When the initial uptake of RuO4 after the inhibitor butylamine (100 Pa; a layer with a one-molecule gap in each cell wherever it stays) on bare Ru(0001) versus methylated amorphous SiO2 (a model of SiOCH), with 2.8 Si-CH3 and 1.4 OH per nm² (precursor supplied at 10 Pa) is calculated with transition-state theory on rev-vdW-DF2//r2SCAN+rVV10 (no better than guessing on published processes) (remark: this method missed its lab check on sticking probabilities; first steps on ideal surfaces, not a film's selectivity; one patch of a glass that a learned potential made; the slab may have a lower form; this approach missed its lab check on selectivity; uptake on Ru(0001) may be too high; uptake on SiOCH may be too low), the log10 of the uptake rate on Ru(0001) over that on SiOCH (150 °C) is 13.8, the log10 of the uptake rate on Ru(0001) over that on SiOCH (250 °C) is 11.9 and the log10 of the uptake rate on Ru(0001) over that on SiOCH (350 °C) is 10.6.